r2SCAN gives cubic Fe₄Os₃Ir₉ [Pm3̄n] (along: 1 0 0) an ideal tensile strength along ⟨100⟩ of 37.4 GPa and a critical strain at the ideal tensile strength of 16 %.